Calculations on a Si dangling bond (backed by three O) with P in place of the Si near the interface of SiO2 on Si(110) (4.3 Å from interface 2 on the amorphous SiO2 side) with r²SCAN (remark: one site in one model; shallow levels aren't counted) yield a stable charge q for EV ≤ EF ≤ EC of Si of 0.00 e.